crystal, case, theory, remark, energy relative to the wurtzite film [meV per formula unit]
"B-doped layered hexagonal AlN (4.17% of cation sites, layers held flat)", "in-plane cell vectors of the wurtzite phase's (0001) plane scaled by +2% biaxial strain, one special quasi-random Al46B2N48 cell", r2SCAN+rVV10, not checked against measurements, 293.9
"B-doped layered hexagonal Al0.67Sc0.33N (16.7% of cation sites, layers held flat)", "in-plane cell vectors of the wurtzite phase's (0001) plane scaled by +2% biaxial strain, one special quasi-random Al24Sc16B8N48 cell", r2SCAN+rVV10, not checked against measurements, 208.6
"La-doped layered hexagonal GaN (8.33% of cation sites, layers held flat)", "in-plane cell vectors of the wurtzite phase's (0001) plane scaled by +2% biaxial strain, one special quasi-random Ga44La4N48 cell", PBEsol, not checked against measurements, 405.9
"Sc-doped layered hexagonal GaN (25% of cation sites, layers held flat)", "in-plane cell vectors of the wurtzite phase's (0001) plane scaled by -2% biaxial strain, one special quasi-random Ga36Sc12N48 cell", r2SCAN+rVV10, not checked against measurements, 508.1
"AlN in the flat-layer P6_3/mmc-type hexagonal structure (planarity imposed), with Zn on 8.33% and Si on 8.33% of cation sites", "in-plane cell vectors of the wurtzite phase's (0001) plane scaled by -3% biaxial strain, one special quasi-random Al40Zn4Si4N48 cell", PBEsol, not checked against measurements, 650.8
layered-hexagonal ZnO with zero layer buckling imposed, ε_xx = ε_yy = -2% referred to the wurtzite phase's (0001) plane, HSE06 on r2SCAN+rVV10 geometries, not checked against measurements, 411.2
"Gd-doped layered hexagonal GaN (8.33% of cation sites, layers held flat)", "in-plane cell vectors of the wurtzite phase's (0001) plane scaled by 0% biaxial strain, one special quasi-random Ga44Gd4N48 cell", r2SCAN+rVV10, not checked against measurements, 513.3
layered hexagonal (held flat) Al0.75Sc0.25N with Y on 16.7% of the cation sites, "clamped to the wurtzite phase's (0001) plane at -2% biaxial strain, one quasi-random Al28Sc12Y8N48 cell", r2SCAN, not checked against measurements, 367.4
"AlN in the flat-layer P6_3/mmc-type hexagonal structure (planarity imposed), with Mg on 8.33% and Ti on 8.33% of cation sites", "in-plane cell vectors of the wurtzite phase's (0001) plane scaled by 0% biaxial strain, one special quasi-random Al40Mg4Ti4N48 cell", PBEsol, not checked against measurements, 283.0
layered hexagonal (held flat) AlN with Ca on 8.33% of the cation sites and Si on 8.33% of the cation sites, "clamped to the wurtzite phase's (0001) plane at -3% biaxial strain, one quasi-random Al40Ca4Si4N48 cell", PBEsol, not checked against measurements, 606.7
layered hexagonal (held flat) AlN with B on 8.33% of the cation sites, "clamped to the wurtzite phase's (0001) plane at +2% biaxial strain, one quasi-random Al44B4N48 cell", LDA, not checked against measurements, 267.7
"In-doped layered hexagonal AlN (16.7% of cation sites, layers held flat)", "in-plane cell vectors of the wurtzite phase's (0001) plane scaled by 0% biaxial strain, one special quasi-random Al40In8N48 cell", PBEsol, not checked against measurements, 474.0
"Gd-doped layered hexagonal GaN (16.7% of cation sites, layers held flat)", "in-plane cell vectors of the wurtzite phase's (0001) plane scaled by -2% biaxial strain, one special quasi-random Ga40Gd8N48 cell", HSE06 on r2SCAN+rVV10 geometries, not checked against measurements, 512.1
"La-doped layered hexagonal Al0.67Sc0.33N (8.33% of cation sites, layers held flat)", "in-plane cell vectors of the wurtzite phase's (0001) plane scaled by -2% biaxial strain, one special quasi-random Al28Sc16La4N48 cell", r2SCAN+rVV10, not checked against measurements, 431.0
"La-doped layered hexagonal Al0.75Sc0.25N (8.33% of cation sites, layers held flat)", "in-plane cell vectors of the wurtzite phase's (0001) plane scaled by +3% biaxial strain, one special quasi-random Al32Sc12La4N48 cell", LDA, not checked against measurements, 135.4
layered-hexagonal GaN with zero layer buckling imposed, ε_xx = ε_yy = -3% referred to the wurtzite phase's (0001) plane, PBEsol, not checked against measurements, 677.0
"La-doped layered hexagonal GaN (33.3% of cation sites, layers held flat)", "in-plane cell vectors of the wurtzite phase's (0001) plane scaled by +2% biaxial strain, one special quasi-random Ga32La16N48 cell", PBEsol, not checked against measurements, 277.0
"Sc-doped layered hexagonal AlN (8.33% of cation sites, layers held flat)", "in-plane cell vectors of the wurtzite phase's (0001) plane scaled by +2% biaxial strain, one special quasi-random Al44Sc4N48 cell", PBEsol, not checked against measurements, 199.0
"Sc-doped layered hexagonal GaN (50% of cation sites, layers held flat)", "in-plane cell vectors of the wurtzite phase's (0001) plane scaled by +2% biaxial strain, one special quasi-random Ga24Sc24N48 cell", HSE06 on r2SCAN+rVV10 geometries, not checked against measurements, 98.1
"B-doped layered hexagonal GaN (4.17% of cation sites, layers held flat)", "in-plane cell vectors of the wurtzite phase's (0001) plane scaled by 0% biaxial strain, one special quasi-random Ga46B2N48 cell", r2SCAN+rVV10, not checked against measurements, 538.9
layered-hexagonal AlN with zero layer buckling imposed, ε_xx = ε_yy = +2% referred to the wurtzite phase's (0001) plane, RPA@r2SCAN on r2SCAN+rVV10 geometries, not checked against measurements, 287.3
"AlN in the flat-layer P6_3/mmc-type hexagonal structure (planarity imposed), with Mg on 16.7% and Ta on 8.33% of cation sites", "in-plane cell vectors of the wurtzite phase's (0001) plane scaled by -1% biaxial strain, one special quasi-random Al36Mg8Ta4N48 cell", PBEsol, not checked against measurements, 357.0
"Lu-doped layered hexagonal AlN (8.33% of cation sites, layers held flat)", "in-plane cell vectors of the wurtzite phase's (0001) plane scaled by -1% biaxial strain, one special quasi-random Al44Lu4N48 cell", r2SCAN+rVV10, not checked against measurements, 481.6
"Gd-doped layered hexagonal AlN (33.3% of cation sites, layers held flat)", "in-plane cell vectors of the wurtzite phase's (0001) plane scaled by +1% biaxial strain, one special quasi-random Al32Gd16N48 cell", r2SCAN, not checked against measurements, 324.4
layered hexagonal (held flat) GaN with In on 33.3% of the cation sites, "clamped to the wurtzite phase's (0001) plane at -3% biaxial strain, one quasi-random Ga32In16N48 cell", r2SCAN, not checked against measurements, 597.1
"Sc-doped layered hexagonal AlN (33.3% of cation sites, layers held flat)", "in-plane cell vectors of the wurtzite phase's (0001) plane scaled by -3% biaxial strain, one special quasi-random Al32Sc16N48 cell", r2SCAN, not checked against measurements, 476.7
"Ga-doped layered hexagonal Al0.75Sc0.25N (16.7% of cation sites, layers held flat)", "in-plane cell vectors of the wurtzite phase's (0001) plane scaled by +1% biaxial strain, one special quasi-random Al28Sc12Ga8N48 cell", r2SCAN, not checked against measurements, 274.5
"La-doped layered hexagonal Al0.67Sc0.33N (16.7% of cation sites, layers held flat)", "in-plane cell vectors of the wurtzite phase's (0001) plane scaled by 0% biaxial strain, one special quasi-random Al24Sc16La8N48 cell", PBEsol, not checked against measurements, 215.0
layered hexagonal (held flat) Al0.67Sc0.33N with Ga on 16.7% of the cation sites, "clamped to the wurtzite phase's (0001) plane at -1% biaxial strain, one quasi-random Al24Sc16Ga8N48 cell", LDA, not checked against measurements, 295.3
"Gd-doped layered hexagonal AlN (16.7% of cation sites, layers held flat)", "in-plane cell vectors of the wurtzite phase's (0001) plane scaled by -2% biaxial strain, one special quasi-random Al40Gd8N48 cell", r2SCAN+rVV10, not checked against measurements, 550.5